DFT results

We ran r²SCAN on an isolated [100] nanowire with a diameter of 1.06 nm, made of tungsten disilicide (I4/mmm) (21 atoms per repeat, as W7Si14, 300 K, current along the wire, by projection on atomic spheres) (remark: magnetic here, unlike the bulk, perhaps spuriously; functionals differ widely on its moments; its moments gain little, and may vanish with more k-points) and found that its ballistic conductance projected onto the under-coordinated atoms, normalised to the total is 80.0 %. We ran r²SCAN on a substrate-free layer, 0.63 nm thick, parallel to the (001) plane of iridium monosilicide (Pnma) (8 atomic layers, both faces Si-terminated and cut 0.89 Å above the next Ir layer, 300 K, current along [010], by projection on atomic spheres) and found that its fraction of the ballistic conductance carried by layer 1 from the top (Si) is 6.2 %, its fraction of the ballistic conductance carried by layer 2 from the top (Ir) is 18.8 %, its fraction of the ballistic conductance carried by layer 3 from the top (Ir) is 21.5 % and its fraction of the ballistic conductance carried by layer 4 from the top (Si) is 3.4 %. We ran r²SCAN on a substrate-free layer, 1.14 nm thick, parallel to the (112) plane of titanium trialuminide (I4/mmm) (D022 structure, 5 atomic layers, 300 K, current along [11-1], by projection on atomic spheres) (remark: magnetic here, unlike the bulk, perhaps spuriously; functionals differ widely on its moments) and found that its G_layer/G_total (ballistic, layer 1 from the top, Al/Ti) is 25.5 %, its G_layer/G_total (ballistic, layer 2 from the top, Al/Ti) is 17.0 % and its G_layer/G_total (ballistic, layer 3 from the top, Al/Ti) is 15.0 %. We ran r²SCAN on an isolated [110] nanowire with a diameter of 1 nm, made of cobalt monosilicide (P2_13) (46 atoms per repeat, as Co23Si23, 300 K, current along the wire, by projection on atomic spheres) (remark: magnetic here, unlike the bulk, perhaps spuriously) and found that its ballistic conductance projected onto the under-coordinated atoms, normalised to the total is 81.0 %. We ran r²SCAN on a substrate-free layer, 2.38 nm thick, parallel to the (0001) plane of osmium (P6_3/mmc) (11 atomic layers, 300 K, current along [11-20], by projection on atomic spheres) and found that its fraction of the ballistic conductance carried by layer 1 from the top is 12.6 %, its fraction of the ballistic conductance carried by layer 2 from the top is 7.8 %, its fraction of the ballistic conductance carried by layer 3 from the top is 8.5 %, its fraction of the ballistic conductance carried by layer 4 from the top is 8.7 %, its fraction of the ballistic conductance carried by layer 5 from the top is 8.4 % and its fraction of the ballistic conductance carried by layer 6 from the top is 8.0 %. When a substrate-free layer, 0.67 nm thick, parallel to the (110) plane of tungsten (Im-3m) (3 atomic layers, with 7 N atoms/nm² adsorbed in an ordered layer on the top face, 300 K, current along [1-1-1], by projection on atomic spheres) is calculated with r²SCAN, the ballistic conductance fraction on the N adatoms is 4.0 %, the fraction of the ballistic conductance carried by layer 1 from the top is 31.2 %, the fraction of the ballistic conductance carried by layer 2 from the top is 22.5 % and the fraction of the ballistic conductance carried by layer 3 from the top is 42.3 %. When an isolated [111] nanowire with a diameter of 0.96 nm, made of Al1 Ir1 (Pm-3m) (28 atoms per repeat, as Al14Ir14, 300 K, current along the wire, by projection on atomic spheres) is calculated with r²SCAN (remark: magnetic here, unlike the bulk, perhaps spuriously; functionals differ widely on its moments; another spin state competes; the k-mesh may miscount a channel), the ballistic conductance projected onto the under-coordinated atoms, normalised to the total is 82.0 %. When a substrate-free layer, 3.99 nm thick, parallel to the (110) plane of cobalt aluminide (Pm-3m) (20 atomic layers, 300 K, current along [001], by projection on atomic spheres) is calculated with PBEsol, the G_layer/G_total (ballistic, layer 7 from the top, Al/Co) is 4.3 %, the G_layer/G_total (ballistic, layer 8 from the top, Al/Co) is 4.4 %, the G_layer/G_total (ballistic, layer 9 from the top, Al/Co) is 4.4 % and the G_layer/G_total (ballistic, layer 10 from the top, Al/Co) is 4.4 %. We ran r²SCAN on a free-standing 3.08 nm thick (100) film of Ir (Fm-3m) (16 atomic layers, 300 K, current along [011], by projection on atomic spheres) and found that its fraction of the ballistic conductance carried by layer 7 from the top is 6.3 % and its fraction of the ballistic conductance carried by layer 8 from the top is 6.2 %. We ran r²SCAN on a substrate-free layer, 1.89 nm thick, parallel to the (110) plane of rhodium aluminide (Pm-3m) (9 atomic layers, 300 K, current along [001], by projection on atomic spheres) and found that its G_layer/G_total (ballistic, layer 1 from the top, Al/Rh) is 18.1 %, its G_layer/G_total (ballistic, layer 2 from the top, Al/Rh) is 11.0 %, its G_layer/G_total (ballistic, layer 3 from the top, Al/Rh) is 8.9 %, its G_layer/G_total (ballistic, layer 4 from the top, Al/Rh) is 7.9 % and its G_layer/G_total (ballistic, layer 5 from the top, Al/Rh) is 8.1 %. We ran r²SCAN on a substrate-free layer, 4.05 nm thick, parallel to the (111) plane of gold (Fm-3m) (17 atomic layers, 300 K, current along [10-1], by projection on atomic spheres) and found that its fraction of the ballistic conductance carried by layer 13 from the top is 5.8 %, its fraction of the ballistic conductance carried by layer 14 from the top is 5.8 %, its fraction of the ballistic conductance carried by layer 15 from the top is 5.8 %, its fraction of the ballistic conductance carried by layer 16 from the top is 5.8 % and its fraction of the ballistic conductance carried by layer 17 from the top is 6.3 %. We ran r²SCAN on a substrate-free layer, 0.75 nm thick, parallel to the (110) plane of cobalt disilicide (Fm-3m) (4 atomic layers, with 5 O atoms/nm² adsorbed in an ordered layer on the top face, 300 K, current along [1-10], by projection on atomic spheres) and found that its ballistic conductance fraction on the O adatoms is 2.2 %, its G_layer/G_total (ballistic, layer 1 from the top, Co/Si) is 28.4 %, its G_layer/G_total (ballistic, layer 2 from the top, Co/Si) is 24.1 %, its G_layer/G_total (ballistic, layer 3 from the top, Co/Si) is 18.9 % and its G_layer/G_total (ballistic, layer 4 from the top, Co/Si) is 26.4 %. We ran r²SCAN on a free-standing 0.78 nm thick (111) film of RuAl (Pm-3m) (9 atomic layers, both faces Al-terminated, with 6.5 Cl atoms/nm² adsorbed in an ordered layer on the top face, 300 K, current along [10-1], by projection on atomic spheres) and found that its fraction of the ballistic conductance carried by layer 6 from the top (Ru) is 14.5 %, its fraction of the ballistic conductance carried by layer 7 from the top (Al) is 0.9 %, its fraction of the ballistic conductance carried by layer 8 from the top (Ru) is 30.1 % and its fraction of the ballistic conductance carried by layer 9 from the top (Al) is 2.6 %. We ran r²SCAN on a substrate-free layer, 0.57 nm thick, parallel to the (001) plane of tantalum phosphide (I4_1md) (4 atomic layers, unlike faces with the top one Ta-terminated, 300 K, current along the less conductive in-plane <100> axis, by projection on atomic spheres) (remark: magnetic here, unlike the bulk, perhaps spuriously; functionals differ widely on its moments) and found that its fraction of the ballistic conductance carried by layer 1 from the top (Ta) is 62.9 %, its fraction of the ballistic conductance carried by layer 2 from the top (P) is 5.3 %, its fraction of the ballistic conductance carried by layer 3 from the top (Ta) is 22.9 % and its fraction of the ballistic conductance carried by layer 4 from the top (P) is 8.9 %. We ran r²SCAN on a free-standing 0.74 nm thick (111) film of NiAl (Pm-3m) (9 atomic layers, both faces Al-terminated, 300 K, current along [10-1], by projection on atomic spheres) and found that its fraction of the ballistic conductance carried by layer 1 from the top (Al) is 3.6 %, its fraction of the ballistic conductance carried by layer 2 from the top (Ni) is 18.8 %, its fraction of the ballistic conductance carried by layer 3 from the top (Al) is 2.3 %, its fraction of the ballistic conductance carried by layer 4 from the top (Ni) is 24.4 % and its fraction of the ballistic conductance carried by layer 5 from the top (Al) is 1.8 %. When a substrate-free layer, 3.98 nm thick, parallel to the (110) plane of tantalum (Im-3m) (17 atomic layers, 300 K, current along [1-1-1], by projection on atomic spheres) is calculated with r²SCAN, the fraction of the ballistic conductance carried by layer 1 from the top is 5.8 %, the fraction of the ballistic conductance carried by layer 2 from the top is 4.6 %, the fraction of the ballistic conductance carried by layer 3 from the top is 5.8 %, the fraction of the ballistic conductance carried by layer 4 from the top is 6.0 %, the fraction of the ballistic conductance carried by layer 5 from the top is 6.1 % and the fraction of the ballistic conductance carried by layer 6 from the top is 6.2 %. We ran r²SCAN on an isolated [100] nanowire with a diameter of 1.2 nm, made of Al1 Pt1 (P2_13) (38 atoms per repeat, as Al19Pt19, 300 K, current along the wire, by projection on atomic spheres) and found that its ballistic conductance projected onto the under-coordinated atoms, normalised to the total is 70.0 %. When a substrate-free layer, 1.39 nm thick, parallel to the (110) plane of copper (Fm-3m) (11 atomic layers, 300 K, current along [1-10], by projection on atomic spheres) is calculated with r²SCAN, the fraction of the ballistic conductance carried by layer 1 from the top is 8.7 %, the fraction of the ballistic conductance carried by layer 2 from the top is 9.2 %, the fraction of the ballistic conductance carried by layer 3 from the top is 9.2 %, the fraction of the ballistic conductance carried by layer 4 from the top is 8.8 %, the fraction of the ballistic conductance carried by layer 5 from the top is 9.7 % and the fraction of the ballistic conductance carried by layer 6 from the top is 8.9 %. We ran r²SCAN on an isolated [111] nanowire with a diameter of 0.94 nm, made of titanium nitride (Fm-3m) (54 atoms per repeat, as Ti27N27, 300 K, current along the wire, by projection on atomic spheres) (remark: magnetic here, unlike the bulk, perhaps spuriously; functionals differ widely on its moments; the k-mesh may miscount a channel) and found that its ballistic conductance projected onto the under-coordinated atoms, normalised to the total is 68.0 %. We ran r²SCAN on a substrate-free layer, 0.67 nm thick, parallel to the (110) plane of rhodium (Fm-3m) (5 atomic layers, with 9.8 Cl atoms/nm² adsorbed in an ordered layer on the top face, 300 K, current along [1-10], by projection on atomic spheres) (remark: magnetic here, unlike the bulk, perhaps spuriously; functionals differ widely on its moments; the adsorbed atoms are so close that they probably repel and overlap) and found that its ballistic conductance fraction on the Cl adatoms is 5.1 %, its fraction of the ballistic conductance carried by layer 1 from the top is 17.9 %, its fraction of the ballistic conductance carried by layer 2 from the top is 20.8 %, its fraction of the ballistic conductance carried by layer 3 from the top is 19.3 %, its fraction of the ballistic conductance carried by layer 4 from the top is 18.0 % and its fraction of the ballistic conductance carried by layer 5 from the top is 19.1 %. We ran r²SCAN on a substrate-free layer, 0.46 nm thick, parallel to the (110) plane of titanium disilicide (Cmcm) (8 atomic layers, both faces Si-terminated and cut 0.40 Å above the next Si layer, 300 K, current along [001], by projection on atomic spheres) and found that its fraction of the ballistic conductance carried by layer 1 from the top (Si) is 5.7 %, its fraction of the ballistic conductance carried by layer 2 from the top (Si) is 4.7 %, its fraction of the ballistic conductance carried by layer 3 from the top (Si) is 7.2 % and its fraction of the ballistic conductance carried by layer 4 from the top (Ti) is 32.5 %. When an isolated [100] nanowire with a diameter of 1.52 nm, made of niobium (Im-3m) (33 atoms per repeat, 300 K, current along the wire, by projection on atomic spheres) is calculated with r²SCAN (remark: magnetic here, unlike the bulk, perhaps spuriously; functionals differ widely on its moments; its moments gain little, and may vanish with more k-points; the k-mesh may miscount a channel), the ballistic conductance projected onto the under-coordinated atoms, normalised to the total is 62.0 %. We ran r²SCAN on a substrate-free layer, 0.56 nm thick, parallel to the (001) plane of nickel monosilicide (Pnma) (8 atomic layers, both faces Si-terminated and cut 0.59 Å above the next Ni layer, 300 K, current along [010], by projection on atomic spheres) (remark: a slightly lower magnetic state may exist) and found that its fraction of the ballistic conductance carried by layer 1 from the top (Si) is 8.7 %, its fraction of the ballistic conductance carried by layer 2 from the top (Ni) is 19.6 %, its fraction of the ballistic conductance carried by layer 3 from the top (Ni) is 18.1 % and its fraction of the ballistic conductance carried by layer 4 from the top (Si) is 3.6 %. When a substrate-free layer, 1.84 nm thick, parallel to the (110) plane of copper dialuminide (I4/mcm) (17 atomic layers, both faces Al-terminated and cut 1.35 Å above the next Al layer, with 4.9 N atoms/nm² adsorbed in an ordered layer on the top face, 300 K, current along [001], by projection on atomic spheres) is calculated with r²SCAN, the fraction of the ballistic conductance carried by layer 6 from the top (Al) is 2.7 %, the fraction of the ballistic conductance carried by layer 7 from the top (Cu) is 13.0 %, the fraction of the ballistic conductance carried by layer 8 from the top (Al) is 2.5 %, the fraction of the ballistic conductance carried by layer 9 from the top (Al) is 5.0 %, the fraction of the ballistic conductance carried by layer 10 from the top (Al) is 2.6 % and the fraction of the ballistic conductance carried by layer 11 from the top (Cu) is 13.7 %.